LAK on r²SCAN geometries predicts that an O atom (bonded to 4 In; 3.50 Å from the defect) at interstitial H (charge -1; as H on metal; nearest metals In at 1.9 Å, In at 2.0 Å, Zn at 2.5 Å, Zn at 2.8 Å and In at 3.0 Å) in amorphous In-Zn oxide (In:Zn = 2:1) (remark: such values missed their lab check; a learned potential made the glass; usually not the lowest form at this charge) has an oxygen-17 quadrupolar coupling C_Q of 1.26 MHz.
CCSD(T)//ωB97X-D3(BJ) predicts that the gas-phase dissociative electron attachment e⁻ + ScCl3(OMe2) → ScCl2(OMe2)⁻ (as loosely held pieces) + Cl (remark: not checked against measurements; spin-contaminated) has a thermodynamic threshold energy at 0 K of 5.17 eV.
HSE06 on r²SCAN geometries predicts that a Ga atom (bonded to 4 O; 3.80 Å from the defect) at an O vacancy holding one H (charge +1; as H on metal; the missing O was bonded to 1 Ga and 2 Zn; nearest metals Zn at 1.7 Å, Zn at 1.8 Å, Ga at 2.9 Å, Zn at 3.0 Å and Zn at 3.5 Å) in amorphous oxide of Ga and Zn in the atomic ratio 1:5 (remark: such values missed their lab check; a learned potential made the glass) has a C_Q (e²qQ/h) of ⁷¹Ga of 23.3 MHz.
binary-encounter-Bethe (BEB) theory on G0W0 levels//ωB97X-D3(BJ) gives gaseous GeH(OMe) (name: hydrido(methoxo)germanium) (remark: not checked against measurements) a total electron impact ionisation cross-section at 10 eV of 0.125 Å², a total electron impact ionisation cross-section at 12 eV of 0.697 Å², a total electron impact ionisation cross-section at 15 eV of 1.77 Å², a total electron impact ionisation cross-section at 20 eV of 3.80 Å², a total electron impact ionisation cross-section at 30 eV of 6.56 Å² and a total electron impact ionisation cross-section at 50 eV of 8.62 Å².
rev-vdW-DF2 predicts that ScI₃_ad on the Al₃Sc(111) facet terminated by both Al and Sc and already bearing CH₃CH(CH₂)CH₃ at a surface density of 3.4 nm⁻² (supercell area of 1.16 nm²) (remark: the layer rearranges into a higher form than its reference, and a lower one may exist) has a net QTAIM charge on the adsorbate of -0.24 e, a change in surface work function after adsorption of 0.77 eV and a harmonic ν_max of the adsorbate of 274 cm^-1.
r²SCAN gives an O atom (bonded to 1 In and 3 Zn; 3.54 Å from the defect) at interstitial H (charge +1; as a hydroxyl; nearest metals Zn at 2.2 Å, Zn at 2.4 Å, Zn at 2.6 Å, Zn at 2.7 Å and In at 2.8 Å) in amorphous oxide of In and Zn in the atomic ratio 1:5 (remark: not checked against measurements; a learned potential made the glass; without the cell's charged background, about 0.2 eV higher per unit of positive charge; with the core hole its sign may differ) an initial-state chemical shift of the O 1s binding energy from its mean in the defect-free film of 0.30 eV and an initial-state contribution to the O 1s binding energy shift, referenced to the same atom with no defect present of 0.15 eV.
rev-vdW-DF2 predicts that a single GaSe sheet placed on a single polar sheet of CuBiP₂Se₆ ((√3×√3)R30° on (1×1), polar layer strained to fit, with GaSe on its Cu-bearing face and its dipole pointing toward that face) (remark: not checked against measurements) has a calculated VBM–CBM gap of 1.15 eV.
PBE0-D3(BJ)/SMD//B3LYP-D4 gives the attack of aqueous F⁻ that breaks the Si–Si bond of the SiGe cluster model SiF₃-Si(SiH₃)(GeH₃)₂ (3 extra explicit H2O, [etchant] = 1 M, associative alternative to the lowest pathway found) (remark: this method missed its lab check; rough, as a constrained structure stands in for a saddle) an overall free-energy barrier ΔG‡ (25 °C, largest climb from the reactants or any earlier minimum) of 51.1 kJ/mol.